Simulation summary

crystal & case & method & remark & work function Φ of the uncoated substrate [eV] \\
\hline
pristine Ir(111) & ordered monolayer of the carboxylic acid C12H22O2 (R-COOH → RCOO* + ½ H2, R = undec-10-enyl), 5.24 molecules per nm², 1 per cell & optB88-vdW on rev-vdW-DF2 geometries & not checked against measurements; noisy by about 0.05 eV & 5.77 \\
pristine Al(111) & ordered monolayer of the carboxylic acid C12H22O2 (R-COOH → RCOO* + ½ H2, R = undec-10-enyl), 4.84 molecules per nm², 1 per cell & r2SCAN+rVV10 on rev-vdW-DF2 geometries & not checked against measurements & 4.21 \\